r2SCAN+U predicts that trigonal MnTlIO6 [P312, trigonal] has a net magnetization of 0.00 μB/atom.
DD-r2SCANH with spin-orbit coupling gives orthorhombic LaSI [Pbca, orthorhombic] an excess of the smallest direct bandgap over the fundamental bandgap at the DD-r2SCANH level of 0.00 eV.
DFT (r2SCAN) gives LuPd2Cd [P4/mmm] a formation energy from the elements of -0.71 eV/atom.
DFT-LDA gives tetragonal CuGe2P2 [I4_1/amd, tetragonal] (compare: mixture) a V_0 (LDA) of 18.67 A^3/atom and an E_f (LDA) of -0.051 eV/atom.
r2SCAN+rVV10 gives KZr3AsS4 [P2/m] a flat-surface absorptance averaged over the solar spectrum of 66 %, a quasi-static Q_LSPR (−ε_1/ε_2) at 633 nm of 0.00, a reflectivity at 633 nm of 12 %, a T_vis (daylight, 10 nm thick film) of 74 %, a 633 nm reflectivity contrast between light polarizations of 4 points and a ratio of the second-largest to the largest principal plasma energy of 0.92.
DFT (r2SCAN) predicts that Na2ThSb2 [P-3m1] (temperature: 600, carriers: holes, doping: 19) has a relative contribution of polar optical phonons to hole scattering in the pure crystal at 600 K of 94 %, an AMSET-predicted p-type electrical conductivity at a carrier density of 10¹⁹ cm⁻³ and T = 600 K of 27 S/cm, a valence-band deformation potential of 2.0 eV and an electronic contribution to the dielectric constant as entered in AMSET of 10.3.
PBEsol, quasi-harmonic to first order gives tetragonal LaK2BrF4 [P4/mmm, tetragonal] a direction-averaged linear CTE at 300 K from PBEsol of 28.6 ppm/°C and a PBEsol Grüneisen parameter γ at 300 K of 1.47.
r2SCAN+rVV10 predicts that LiAsCl6 [R-3] has a net magnetization of 0.00 μB/atom.